With rev-vdW-DF2, we obtain for the surface reaction HCl* + O* → OH* + Cl* on the Ru(0001) surface (remark: this method missed its lab check; a lower minimum lies just before the saddle; the top lies below the separated reactants or products) an activation energy relative to the separately adsorbed reactants of -0.10 eV. With ωB97M-V/SMD//B3LYP-D4 with no outer waters, we obtain for aqueous-phase [Au(NH₃)₃(H₂O)]3+ (square planar, S = 0) an E(HOMO) of -13.596 eV, a LUMO level (possibly a diffuse orbital) of -1.971 eV, a Gibbs energy of solvation in a continuum solvent of -2001.7 kJ mol⁻¹ and a molecular dipole moment referenced to the center of mass of 2.77 D.